At the r2SCAN+SOC level, substitutional zinc on the molybdenum site (Zn_Mo) in MoAl₅ in R3̄c (25% Zn doping) shows a density of states within about 0.4 eV of the Fermi level of 0.348 states/eV per atom.